With PBEsol ΔSCF on r²SCAN+rVV10 geometries, we obtain for a surface Ta atom (bonded to 3 N, and to N of the adsorbate; 0.1 Å above the adsorbate-free surface's top heavy atom) beside reacted SiMe2(NMe2)2 (split into C4H12NSi (on Ta) and C2H6N (on Ta)) on bare θ-TaN(0001), ending in Ta (coverage 1.12 per nm²) (remark: its lab check passed, but had no case like this; the surface is metastable, as it has a lower form; its calibration, in a metal, may not carry over; other products may be lower) a core-level Ta 4f7/2 binding energy (from the Fermi level, calibrated to one measured line) of 22.67 eV.